Calculated properties

Formula; Space group; System; Method; Result
LaYNb2O8; C2; -; DFT (PBE); calculated E_gap 3.62 eV
Hf3ZrN4; No. 12; -; DFT (PBEsol); enthalpy of formation -1.98 eV per atom
AlGaInN3; No. 156; -; r2SCAN+D3(BJ); "calculated widest band gap in the vicinity of the Fermi level 1.133 eV; calculated HOMO-LUMO energy gap ΔE_HL 1.133 eV"
CrNbGe; No. 189; -; DFT (PBEsol); "unit-cell parameter a 6.689 angstrom; lattice constant c 3.324 angstrom; D_calc 8.413 g/cm^3; average distance from each atom to its closest neighbor 2.499 angstrom; closest atom–atom distance 2.389 angstrom"
TiKRbCl6; F-43m, cubic; neutral K-on-Rb antisite, 36 atoms/cell; DFT (PBEsol); "calculated widest band gap in the vicinity of the Fermi level 2.063 eV; calculated HOMO-LUMO energy gap ΔE_HL 2.063 eV"
BiSbSe3; R3m; sheet, 2 layers; DFT-LDA; ionization potential (IP) 5.42 eV
Ga3In3S2Se4; No. 8; nanosheet, N = 2 layers; PBE+D3(BJ); calculated direct gap E_g,dir 1.323 eV
BN; No. 187; nanosheet, layer number N = 1; rev-vdW-DF2; directional harmonic mean hole mass ⟨1/m_h*⟩⁻¹ 0.644 m0